DFT results

At the RPBE on rescaled r²SCAN geometries level, the complex of two silicon atoms replacing two copper atoms in cubic Cu (Fm-3m) (108-site supercell, pair separation 2.72 Å, lattice-site separation 2.53 Å, 4 common host neighbors) (remark: the same calculation in r2SCAN missed its lab check on indium's pairs in Cu and Ag) shows an E_bind (> 0 attractive, < 0 repulsive) of -0.130 eV. According to HSE06, O-vacancy defect near the interface of an amorphous HfO2 film on amorphous InGa3Zn2O8 (interface 2, depth 0.7 Å into a-InGa3Zn2O8, CN(Ga) = 1, CN(Hf) = 1, CN(Zn) = 1) (remark: one site in one model; one charge is only metastable; not converged with the cell's size; a lower structure may be missing; this method missed its lab check; includes rebonding) has a charge transition level above the a-InGa3Zn2O8 VBM for +1 → +2, at the fixed geometry of the initial charge state of 1.60 eV, a reorganisation energy released in charge state +2 after vertical charge transition from +1 of 2.31 eV and a configuration coordinate displacement ΔQ for the +2/+1 transition of 24.2 amu^½ Å. At the r²SCAN+rVV10 level, one H2O molecule in InGaZnO4 in the amorphous state (most favorable site in one cell, center to nearest glass atom 2.09 Å before insertion, shortest contact after insertion 1.45 Å for H–O, no thermal motion) (remark: a learned potential made the glass; for the intact gas, which may also react with the glass) shows a net Bader charge on the molecule of -0.02 e, a r_max (longest bond in the molecule) of 1.017 angstrom, a maximum atomic displacement of the glass of 0.45 angstrom and a host strain energy of 0.61 eV. According to optB88-vdW//rev-vdW-DF2, the surface step MoOCl4* + B* → MoOCl3* + BCl* on an Mo(110) slab carrying 23.2 preadsorbed B atoms per nm² (cell cross-section 1.12 nm^2) (remark: the same calculation in rev-vdW-DF2 missed its lab check on clean surfaces' barriers; the barrier may be too high, as the path starts above the reactants' lowest state; DFT didn't follow the whole path) has an Ea,rev (from separately adsorbed products) of 2.53 eV.